First-principles data

Within G₀W₀@r2SCAN (with r2SCAN's spin-orbit coupling added), ZnBeGe2N4 in Pc is found to have a calculated direct bandgap Eg,dir (G0W0 with SOC) of 4.31 eV and a calculated G0W0+SOC direct–fundamental gap difference of 0.00 eV.
Within G₀W₀@r2SCAN (with r2SCAN's spin-orbit coupling added), ordered ZnTe0.25Se0.75 in Pmm2 is found to have a calculated direct bandgap Eg,dir (G0W0 with SOC) of 2.19 eV and a calculated G0W0+SOC direct–fundamental gap difference of 0.00 eV.
Pb2CaBr6 in R-3m was studied in G₀W₀@r2SCAN (with r2SCAN's spin-orbit coupling added), where its calculated direct bandgap Eg,dir (G0W0 with SOC) equals 3.87 eV and its calculated G0W0+SOC direct–fundamental gap difference equals 0.00 eV.
Within G₀W₀@r2SCAN (with r2SCAN's spin-orbit coupling added), Cd3(AsO4)2 (cadmium arsenate) in P21/c is found to have a calculated direct bandgap Eg,dir (G0W0 with SOC) of 4.38 eV and a calculated G0W0+SOC direct–fundamental gap difference of 0.18 eV.
Within G₀W₀@r2SCAN, anhydrite (calcium sulfate) is found to have a calculated direct bandgap Eg,dir (G0W0 with SOC) of 10.33 eV and a calculated G0W0+SOC direct–fundamental gap difference of 0.54 eV.
Within G₀W₀@r2SCAN (with r2SCAN's spin-orbit coupling added), OsSbS in P21/c is found to have a calculated direct bandgap Eg,dir (G0W0 with SOC) of 1.63 eV and a calculated G0W0+SOC direct–fundamental gap difference of 0.09 eV.
Within G₀W₀@r2SCAN (with r2SCAN's spin-orbit coupling added), zinc silicate-III in Pnma is found to have a calculated direct bandgap Eg,dir (G0W0 with SOC) of 5.84 eV and a calculated G0W0+SOC direct–fundamental gap difference of 0.00 eV.
Cs4HfSe4 in I-42m was studied in G₀W₀@r2SCAN (with r2SCAN's spin-orbit coupling added), where its calculated direct bandgap Eg,dir (G0W0 with SOC) equals 4.60 eV and its calculated G0W0+SOC direct–fundamental gap difference equals 0.08 eV.
Within G₀W₀@r2SCAN (with r2SCAN's spin-orbit coupling added), CdAg2SiSe3S in Cm is found to have a calculated direct bandgap Eg,dir (G0W0 with SOC) of 1.74 eV and a calculated G0W0+SOC direct–fundamental gap difference of 0.08 eV.
Within G₀W₀@r2SCAN (with r2SCAN's spin-orbit coupling added), Ra5Si2N6 in P212121 is found to have a calculated direct bandgap Eg,dir (G0W0 with SOC) of 1.87 eV and a calculated G0W0+SOC direct–fundamental gap difference of 0.07 eV.
Within G₀W₀@r2SCAN (with r2SCAN's spin-orbit coupling added), NbBrCl4 in P-1 is found to have a calculated direct bandgap Eg,dir (G0W0 with SOC) of 3.79 eV and a calculated G0W0+SOC direct–fundamental gap difference of 0.04 eV.
Within G₀W₀@r2SCAN (with r2SCAN's spin-orbit coupling added), β-arsenic telluride in R-3m is found to have a calculated direct bandgap Eg,dir (G0W0 with SOC) of 0.36 eV and a calculated G0W0+SOC direct–fundamental gap difference of 0.03 eV.
Within G₀W₀@r2SCAN (with r2SCAN's spin-orbit coupling added), CdZn3Se4 in I-42m is found to have a calculated direct bandgap Eg,dir (G0W0 with SOC) of 2.29 eV and a calculated G0W0+SOC direct–fundamental gap difference of 0.00 eV.
Within G₀W₀@r2SCAN (with r2SCAN's spin-orbit coupling added), Zn2TiO4 (zinc orthotitanate) in Imma is found to have a calculated direct bandgap Eg,dir (G0W0 with SOC) of 3.76 eV and a calculated G0W0+SOC direct–fundamental gap difference of 0.22 eV.
Within G₀W₀@r2SCAN (with r2SCAN's spin-orbit coupling added), WN2 (tungsten dinitride) in P6422 is found to have a calculated direct bandgap Eg,dir (G0W0 with SOC) of 1.69 eV and a calculated G0W0+SOC direct–fundamental gap difference of 0.10 eV.
Within G₀W₀@r2SCAN (with r2SCAN's spin-orbit coupling added), chalcopyrite silver aluminum selenide is found to have a calculated direct bandgap Eg,dir (G0W0 with SOC) of 2.60 eV and a calculated G0W0+SOC direct–fundamental gap difference of 0.00 eV.
Within G₀W₀@r2SCAN (with r2SCAN's spin-orbit coupling added), SrZn2As2 in P-3m1 is found to have a calculated direct bandgap Eg,dir (G0W0 with SOC) of 1.16 eV and a calculated G0W0+SOC direct–fundamental gap difference of 0.00 eV.
Within G₀W₀@r2SCAN (with r2SCAN's spin-orbit coupling added), Ga4GeSb2Te in I-42m is found to have a calculated direct bandgap Eg,dir (G0W0 with SOC) of 0.61 eV and a calculated G0W0+SOC direct–fundamental gap difference of 0.00 eV.
Within G₀W₀@r2SCAN (with r2SCAN's spin-orbit coupling added), Ga3AsTeSe2 in Cm is found to have a calculated direct bandgap Eg,dir (G0W0 with SOC) of 1.43 eV and a calculated G0W0+SOC direct–fundamental gap difference of 0.21 eV.
ordered Mg0.75Zn0.25Te in P-43m was studied in G₀W₀@r2SCAN (with r2SCAN's spin-orbit coupling added), where its calculated direct bandgap Eg,dir (G0W0 with SOC) equals 3.22 eV and its calculated G0W0+SOC direct–fundamental gap difference equals 0.00 eV.
Within G₀W₀@r2SCAN, SiS2 (silicon disulfide) in P63mc is found to have a calculated direct bandgap Eg,dir (G0W0 with SOC) of 3.11 eV and a calculated G0W0+SOC direct–fundamental gap difference of 0.59 eV.
ZnCsP in P4/nmm was studied in G₀W₀@r2SCAN (with r2SCAN's spin-orbit coupling added), where its calculated direct bandgap Eg,dir (G0W0 with SOC) equals 0.97 eV and its calculated G0W0+SOC direct–fundamental gap difference equals 0.00 eV.
Within G₀W₀@r2SCAN, Al14Ca11O32 in C2 is found to have a calculated direct bandgap Eg,dir (G0W0 with SOC) of 6.15 eV and a calculated G0W0+SOC direct–fundamental gap difference of 0.00 eV.
GeSiSe3 in C2/m was studied in G₀W₀@r2SCAN (with r2SCAN's spin-orbit coupling added), where its calculated direct bandgap Eg,dir (G0W0 with SOC) equals 1.73 eV and its calculated G0W0+SOC direct–fundamental gap difference equals 0.04 eV.